Computed values

NiCu (Pm-3m) by RPBE (remark: doubtful: it includes the strain energy of another functional's geometry) -> E − E(CuPt-type) 70.64 meV per atom
L10 CoPt (P4/mmm) by LAK (remark: doubtful: it includes the strain energy of another functional's geometry) -> E − E(CuPt-type) -92.41 meV per atom
AuAg (P-6m2) by WC (remark: doubtful: it includes the strain energy of another functional's geometry) -> E − E(CuPt-type) 4.10 meV per atom
CoFe (Cmmm) by MACE-MPA-0 (machine-learned potential) -> E − E(CuPt-type) -63.22 meV per atom